compound  space group  case  functional  remark  formation energy [eV atom⁻¹]
ZrSeTe  P2_1/m  atomically thin sheet, 1 layer  HSE06+D3(BJ)  doubtful: it includes the strain energy of another functional's geometry  -1.1